Simulation summary

Q: What does r2SCAN + spin-orbit coupling give for C22H18Cr2HgO10 in P-1, no. 2?
A: The spin splitting of the valence band is 0.00 meV, the linear spin-splitting coefficient for holes is 0.00 eV Å, the conduction-band spin splitting is 0.00 meV and the conduction-band spin-splitting coefficient α is 0.00 eV Å.